Simulation summary

According to B3LYP-D4/C-PCM, the transition state in the aqueous cleavage of the Hf-O bond of Hf(OH)2F-OHf(OH)3 (a cluster model of HfO2) by OH⁻ (3 further explicit waters, etchant at 1 mol/L, hydrolysis; at this point: Hf-O breaks) has a length of the Hf–O bond to the leaving group of 3.150 angstrom and an absolute value of the imaginary frequency of 75 cm-1.
According to one-shot HSE06 on r²SCAN+rVV10 orbitals and geometries, a free-standing (110) film of 5 cation layers cut from polar orthorhombic (Pmn21) HfO2 (indexed on a 3.4 × 5.1 × 3.8 Å cell, with 2 H2O taken up on each face per 47 Å² cell) (remark: not checked against measurements; sensitive to the arrangement of H; the k-mesh can miss a band edge) has an ionization energy of the surface with the higher vacuum level of 7.61 eV, an ionization energy of the surface with the lower vacuum level of 7.58 eV, an E_vac − E_CBM at the surface with the higher vacuum level of 1.88 eV, an electron affinity of the surface with the lower vacuum level of 1.85 eV and a calculated E_gap (counting any surface states) of 5.73 eV.
At the r²SCAN+rVV10 level, SiH3Cl on hydroxylated α-quartz SiO2(0001) with 9.7 geminal (Q2) silanols per nm² (molecular adsorption, coverage 0.70 nm⁻²) shows a Q_Bader(adsorbate), net of 0.01 e and a vacuum level shift ΔE_vac due to adsorption of -0.16 eV.
At the PBEsol ΔSCF on HSE06 geometries level, an N atom (bonded to 1 H at 1.01 Å and 2 Si at 1.71 Å; 0.4 Å into the amorphous Si3N4 from the interface) in a stack of SiO2 on Si3N4 (remark: atoms' shifts narrowly missed their lab check; one small model of the interface) shows a nitrogen 1s binding energy minus its average over the interior of the amorphous Si3N4 layer of 0.81 eV, an initial-state component of the nitrogen 1s chemical shift from the mean peak position inside the amorphous Si3N4 of 0.20 eV and an electronic relaxation contribution to the N 1s BE shift from the average over interior nitrogen atoms of the amorphous Si3N4 of 0.61 eV.